Simulation summary

Formula  Space group  Case  Method  Remark  Result
gamma-YPS  -  Ge_Si defect, 1 out of 8  SCAN0  -  calculated max. energy gap near E_F 7.640 eV; calculated energy of the lowest unoccupied state relative to the highest occupied state 7.640 eV
RuIr  P6̄m2, #187  (112̄0) facet, film thickness 5.4 Å  HSE12s  doubtful: it includes the strain energy of another functional's geometry  surface energy γ 3.61 J/m^2
Y₆AsBi₃Sb₂  C2, #5  -  HSE06  -  mean density of states in a window of roughly ±0.4 eV centred on E_F 0.106 states/eV per atom
MoPd₄  R3̄m, #166  -  PBEsol  -  volume 14.6 A^3/atom
Ga₂Al₃P₄As  Imm2, #44  (010) facet, film thickness 3.9 Å  rSCAN  -  ionization potential (IP) 6.02 eV
Y₂RhAl₄Ge₂  I4/mmm, #139  -  WC  -  mean density of states in a window of roughly ±0.2 eV centred on E_F 0.280 states/eV per atom
YScAlN3  Cm  -  MACE-MPA-0 (machine-learned potential)  -  speed of sound (shear waves, polycrystal) 4.462 km s⁻¹; Debye characteristic temperature from elastic data 641.9 K
Ta4AlC3  P63/mmc  Fe substituting for Ta (3-fold site), 12.5% Fe  MVS  -  mean density of states in a window of roughly ±0.4 eV centred on E_F 0.257 states/eV per atom